First-principles data

Task: estimate the DFT (LDA) result for LiV₂O₄ spinel ([001] axis strained uniaxially by -4.5%).
Answer: net magnetization 0.31 μB per atom

Task: estimate the DFT-PBEsol result for MgCd₂CoO₄ (magnesium cadmium cobalt oxide) in Cm ([001] axis strained uniaxially by -4.5%).
Answer: net magnetization 0.00 μB per atom

Q: What does DFT-PBEsol give for intermetallic Fe₇Co in Pmmm (remark: doubtful)?
A: The net magnetization is 0.38 μB per atom.

Task: estimate the DFT-PBEsol result for MnSnTe₃ (manganese tin telluride) in R3.
Answer: net magnetization 0.64 μB per atom